Calculated properties

Calculations on an O atom (bonded to 1 In and 3 Zn; 3.19 Å from the defect) at an O vacancy holding one H (charge +1; as H on metal; the missing O was bonded to 1 In and 3 Zn; nearest metals Zn at 2.1 Å, Zn at 2.2 Å, Zn at 2.4 Å, In at 2.4 Å and Zn at 3.1 Å) in amorphous In-Zn oxide (In:Zn = 1:5) with r²SCAN (remark: not checked against measurements; a learned potential made the glass; without the cell's charged background, about 0.2 eV higher per unit of positive charge; with the core hole its sign may differ) yield an initial-state O 1s core-level binding energy shift relative to the O average in the defect-free film of 0.13 eV and an O 1s binding energy shift without final-state effects, relative to the same atom in the absence of the defect of -0.13 eV.

With DFT-LDA, we obtain for Mn in bcc Mo (at the Σ7 (321)[-111] STGB) (replacing Mo, 2.69 solute atoms per nm²) (remark: the solute changed the boundary's structure; the functionals differ on the solute's moment) a Mn solute magnetic moment of 0.00 μB.

Calculations on an ordered monolayer of the phosphonic acid C12H27O3P (R-PO(OH)2 → RPO3* + H2, R = dodecyl) on pristine Ni(111) (3.21 molecules per square nanometre, with 1 in the computational cell) with rev-vdW-DF2 (remark: this kind of calculation missed its lab check) yield a molecular layer thickness, taken as the vertical distance from the uncoated surface's top atom to the layer's top atom, H not counted of 11.5 Å.

With r²SCAN+rVV10, we obtain for a surface Rh atom (bonded to 9 Rh, and to N of the adsorbate; 0.1 Å above the adsorbate-free surface's top heavy atom) beside intact adsorbed HNEtMe on pristine Rh(111) (surface coverage 1.01 nm⁻²) a shortest Rh–Rh bond length of 2.69 Å, a longest Rh–Rh bond length of 2.75 Å and a d(Rh–N_ads) of 2.16 Å.

With rev-vdW-DF2, we obtain for the reaction Sc(CH3NCH2)(N(CH3)2)* → Sc(N(CH3)2)* + CH3NCH2* on Sc/Si-terminated ScSi(010) (axes c < a < b) (remark: this method missed its lab check) a reaction barrier measured from the adsorbed reactant of 2.06 eV.

Calculations on the W/o-ZrO2/W stack in short circuit ((001)-oriented Pca2_1 film, (110)-oriented metal) (8 cation planes thick, bcc W strained to fit the film, abrupt single-domain model, polarization counted from cubic fluorite, with 1 O added for each outermost cation at its top interface, at the top electrode) with PBEsol with a finer k-mesh on r²SCAN+rVV10 geometries (remark: the same calculation in r2SCAN+rVV10 missed its lab check; includes any change in the interface's bonding) yield a change in electron Schottky barrier height on polarization reversal (P away from minus toward the electrode) of 0.52 eV.

Calculations on an added O atom (bonded to 5 Ti at 2.12 to 2.29 Å; in the electrode's outer plane) at O on N's site (in the electrode's outer plane) in a stack of amorphous SiO2 between TiN(001) electrodes with 1.7 more O per nm² with LAK ΔSCF on r²SCAN geometries (remark: atoms' shifts narrowly missed their lab check; one small model of the interface; the oxide's binding energies are probably too high) yield an O 1s core-electron binding energy (CEBE) from the Fermi level, with one-line calibration to experiment of 530.74 eV.

With HSE, we obtain for a Sn substitutional on Hf paired with a Ca substitutional on Hf in monoclinic HfO2 [P21/c] (charge -1, spin 1/2, about C1 symmetry, nucleus: Ca with 7 O at 2.19 to 2.44 Å, part of the defect, 2.44 Å from the atom with the most spin) (remark: this charge is never the stable one) an eQV_zz/h for ⁴³Ca of -4.46 MHz, an asymmetry of the EFG tensor of 0.69, a net unpaired spin inside the atomic Voronoi polyhedron of 0.010 electrons, an integrated s spin density inside the atomic PAW sphere of 0.002 electrons, a local p-channel spin population (PAW-sphere projection) of 0.002 electrons and a d-orbital spin population in the atom's PAW sphere of 0.003 electrons.